First-principles data

compound; space group; functional; calculated Eg^dir [eV]; experiment
2H-SnS2; P-3m1; GW (G0W0 from PBE); 2.618; smallest direct gap = 2.88 eV (CdI2 type (C6), direct transition, optical absorption)